Simulation summary

## (21-34) twin boundary of TaN with the WC structure
LDA + Landauer transport results
remark: the same calculation in r2SCAN missed its lab check on pure metals' clean boundaries; a lower structure may exist; sensitive to the cell, as the crystal has few channels; its magnetic state is unsure
spin-up channel area-specific resistance: 182 fΩ m²
RA_↓: 182 fΩ m²

## symmetric Σ7 (321)[-111] tilt grain boundary in RuAl (CsCl structure) decorated with Mn on Ru sites, number of solute atoms per unit GB area = 1.0 nm⁻²
LDA + Landauer transport results
remark: the same calculation in r2SCAN missed its lab check on pure metals' clean boundaries; what a magnetic solute adds depends strongly on the functional; may not be converged
spin-up channel area-specific resistance: 2.01 fΩ m²
RA_↓: 2.22 fΩ m²